Calculated properties

At the TPSS level, a sheet of Sn2GeSe6 (+6% biaxial strain in its plane) shows an electron affinity of 5.65 eV.

According to DFT (LDA), a 2D slab of SnSeS (+0.75% equibiaxial in-plane strain) has an electron affinity of 5.56 eV.

According to HSE06@PBE, a 2D slab of germanium(II) sulfide has an electron affinity of 2.91 eV.

At the DFT (LDA) level, a 2D slab of ordered InTe0.5Se0.5 (-3% equibiaxial in-plane strain) (remark: doubtful) shows an electron affinity of 4.33 eV.

At the DFT-PBE level, a 2D slab of ordered Ti0.5Hf0.5SSe (remark: doubtful) shows an electron affinity of 5.59 eV.

At the SCAN level, a 2D slab of Hf2TiS3Se3 (+3% equibiaxial in-plane strain) (remark: doubtful) shows an electron affinity of 5.37 eV.

According to DFT (LDA), a 2D slab of HfSSe (+0.8% equibiaxial in-plane strain) has an electron affinity of 5.39 eV.

At the DFT-PBEsol level, a 2D slab of ordered W0.5Mo0.5Se2 shows an electron affinity of 3.69 eV.

According to DFT-PBE, a 2D slab of PbPS3 (+2% equibiaxial in-plane strain) has an electron affinity of 4.27 eV.

According to DFT-PBEsol, a sheet of BN (+2.4% biaxial strain in its plane) has an electron affinity of 1.52 eV.

According to DFT-PBE, a sheet of ZnCl2 has an electron affinity of 3.52 eV.

According to PBE0@PBE, a 2D slab of germanium monophosphide (+1% equibiaxial in-plane strain) has an electron affinity of 3.44 eV.